DFT results

Task: estimate the TASK result for oxygen vacancy with incorporated hydrogen near the interface between amorphous HfO2 and the amorphous SiO2 beneath it (5.5 Å into the a-SiO2 from interface 1) (remark: one site in one model; a metastable level in HSE06; the passivant doesn't stay bonded at the defect; its depth differs with its charge; the same calculation in HSE06 missed its lab check).
Answer: defect level (0/-1) above E_V of a-HfO2 2.53 eV